- Hf3ReRu2Si3 in Amm2: r²SCAN+rVV10 density 12.05 g/cm³, energy above competing phases 5 meV/atom, cohesive energy 7.16 eV/atom, states at Fermi level 0.24 per eV per atom
- Pb2(CO3)F2 in Cm: r²SCAN+rVV10 density 6.95 g/cm³, energy above competing phases 65 meV/atom, cohesive energy 4.90 eV/atom
- MgAuIn in F-43m: r²SCAN density 8.31 g/cm³, energy above competing phases -37 meV/atom, cohesive energy 2.97 eV/atom, states at Fermi level 0.38 per eV per atom
- Ra2IrH4 in Immm, No. 71: r²SCAN density 7.35 g/cm³, energy above competing phases 86 meV/atom, cohesive energy 3.26 eV/atom, states at Fermi level 0.22 per eV per atom
- double perovskite Cs2AgAsBr6: r²SCAN+rVV10 density 4.81 g/cm³, energy above competing phases 1 meV/atom, cohesive energy 2.83 eV/atom
- LuAgTe2 in P3m1, No. 156: r²SCAN+rVV10 density 7.36 g/cm³, energy above competing phases 40 meV/atom, cohesive energy 4.15 eV/atom; vs observed: density 8.06 g/cm³ (trigonal, CuScS2 type, X-ray)
- LiIn in Fd-3m, No. 227: r²SCAN density 5.08 g/cm³, energy above competing phases 12 meV/atom, cohesive energy 2.35 eV/atom, states at Fermi level 0.16 per eV per atom; vs observed: density 5.158 g/cm³ (single crystal, 293 K)
- CaMg6ZrB4 in P3m1, No. 156: r²SCAN density 2.62 g/cm³, energy above competing phases 99 meV/atom, cohesive energy 3.85 eV/atom, states at Fermi level 0.31 per eV per atom
- BaMg3Cd2 in P6/mmm: GGA-PBEsol density 4.51 g/cm³, states at Fermi level 0.60 per eV per atom
- CsAgCdS2 in Cmme, No. 67: r²SCAN+rVV10 density 5.02 g/cm³, energy above competing phases -11 meV/atom, cohesive energy 3.14 eV/atom
- Ti2AgH2 in I4/mmm, No. 139: GGA-PBE density 6.32 g/cm³, energy above competing phases 37 meV/atom, cohesive energy 3.81 eV/atom, states at Fermi level 0.40 per eV per atom
- Hg4SiS6 in Cc: r²SCAN+rVV10 density 6.65 g/cm³, energy above competing phases 8 meV/atom, cohesive energy 2.76 eV/atom; vs observed: density 6.67 g/cm³ (monoclinic)
- Zr3Sb in I-42m, No. 121: r²SCAN+rVV10 density 7.17 g/cm³, energy above competing phases 25 meV/atom, cohesive energy 5.75 eV/atom, states at Fermi level 0.77 per eV per atom
- AcRhBi in F-43m, No. 216: r²SCAN+rVV10 density 10.45 g/cm³, cohesive energy 4.77 eV/atom, states at Fermi level 1.456 per eV per atom
- LiCa2Ga in Fm-3m, No. 225: r²SCAN density 2.49 g/cm³, energy above competing phases -4 meV/atom, cohesive energy 2.45 eV/atom, states at Fermi level 0.55 per eV per atom
- NaLiMg2F6 in R3, No. 146: GGA-PBEsol density 2.93 g/cm³
- AgAuI2 in C2, No. 5: r²SCAN density 6.81 g/cm³, cohesive energy 2.37 eV/atom
- BaTi2P2O in P4/mmm: GGA-PBEsol density 4.74 g/cm³, states at Fermi level 0.62 per eV per atom
- K2ZrSnTe5 in P-1: r²SCAN+rVV10 density 4.86 g/cm³, energy above competing phases 69 meV/atom, cohesive energy 3.49 eV/atom
- CuInGa3 in I4mm, No. 107: r²SCAN density 7.21 g/cm³, energy above competing phases 62 meV/atom, cohesive energy 2.96 eV/atom, states at Fermi level 0.26 per eV per atom
- NaAgCrO4 in Pnma: r²SCAN+rVV10 density 4.45 g/cm³, energy above competing phases 1 meV/atom, cohesive energy 4.42 eV/atom
- KAlO2 in P41212, No. 92: r²SCAN+rVV10 density 2.82 g/cm³, energy above competing phases 11 meV/atom, cohesive energy 5.43 eV/atom
- LiSbS2 in Cc, No. 9: r²SCAN+rVV10 density 3.79 g/cm³, cohesive energy 3.41 eV/atom
- WMo2Se4S2 in P-6m2, No. 187: r²SCAN+D4 density 6.81 g/cm³, energy above competing phases 20 meV/atom